Calculated properties

- Mg4InGaP2N8 (Pm): MACE-MPA-0 (machine-learned potential) (remark: without LO-TO splitting) ω<sub>max</sub>(Γ) 870 1/cm
- cobalt nickel oxide (CoNiO<sub>3</sub>) (R-3): hybrid DFT (HSE06) cell volume per atom 9 Å³/atom